formula & space group & functional & result \\
\hline
Heusler Co2FeSn & Fm-3m & r2SCAN+DMFT at 600 K with a fixed double counting, paramagnetic, with an assumed rate for phonons & dc resistivity ρ at T = 600 K (DMFT) 183 micro-ohm cm; S (DMFT, 600 K) -45.8 μV/K \\
NdCo2AsN & No. 63 & r2SCAN & compression modulus 148 GPa \\
inverse trirutile Cr2TeO6 & - & r2SCAN & ΔEf -1.9 eV atom⁻¹ \\
Y8Sc7Ga & No. 187 & r2SCAN & volume per atom 28 Å3/atom \\
antiperovskite lithium oxide chloride & - & HSE06 & ΔEf -1.9 eV atom⁻¹ \\
Ta3SiN & No. 63 & r2SCAN & volume per atom 14 Å3/atom \\
Zr3HgO & Pm-3m & PBEsol & shear modulus G 9 GPa; tensile modulus 27 GPa \\
barium borophosphate (BaBPO5) & No. 154 & r2SCAN & net magnetization 0.0 μB/atom \\